First-principles data

CuAg2Co2 [R3m], neutral cobalt vacancy (next to 3 Ag, 6 Co and 3 Cu), 35-atom simulation cell, with respect to the elemental phases; SOGGA11 (remark: doubtful: it includes the strain energy of another functional's geometry); formation energy: 0.91 eV
NiNa2H4 [I4/mmm], neutral sodium vacancy, 35-atom simulation cell, with respect to the elemental phases; mBEEF (remark: doubtful: it includes the strain energy of another functional's geometry); formation energy: 0.81 eV
Sn2TiZr2Se10 [P3m1], neutral tin vacancy (site 2 of 2), 45-atom simulation cell, with respect to the elemental phases; BEEF-vdW (remark: doubtful: it includes the strain energy of another functional's geometry); formation energy: 2.17 eV
GaIn5P2As4 [P3m1], neutral gallium-on-indium antisite defect (site 2 of 5), 36-atom simulation cell, with respect to the elemental phases; MS-PBEl (remark: doubtful: it includes the strain energy of another functional's geometry); formation energy: -0.30 eV
Cu3Ni4Co [P2/m], neutral copper vacancy (next to 2 Co, 3 Cu and 7 Ni), 32-atom simulation cell, with respect to the elemental phases; r2SCAN meta-GGA; formation energy: 1.40 eV
Zr5Hf2C7 [R-3m], neutral zirconium vacancy (site 1 of 3), 42-atom simulation cell, with respect to the elemental phases; PET-OMat-S (machine-learned potential); formation energy: 8.91 eV
Al8Cr [I4/mmm], neutral hydrogen interstitial, 27-atom host supercell, Cr-rich regime; DFT (PBEsol); formation energy: 0.67 eV
AgPdRb2F6 [I4/mmm], neutral rubidium vacancy, 30-atom simulation cell, with respect to the elemental phases; DFT-LDA (remark: doubtful: it includes the strain energy of another functional's geometry); formation energy: 4.98 eV
PtZrSSe3 [Pm], neutral sulfur-on-platinum antisite defect, 24-atom simulation cell, with respect to the elemental phases; HSE06+D3(BJ) (remark: doubtful: it includes the strain energy of another functional's geometry); formation energy: 2.58 eV
Al3NiSr3Ge2 [P31m], neutral interstitial aluminum, 27-atom simulation cell, with respect to the elemental phases; mBEEF (remark: doubtful: it includes the strain energy of another functional's geometry); formation energy: -0.14 eV
RhWNb14 [Cmmm], neutral carbon interstitial, 32-atom simulation cell, with respect to the elemental phases; r2SCAN meta-GGA; formation energy: -0.69 eV
Al2Ta3Zr3C4 [P3m1], neutral zirconium vacancy (site 3 of 3), 36-atom simulation cell, with respect to the elemental phases; r2SCAN meta-GGA; formation energy: 5.84 eV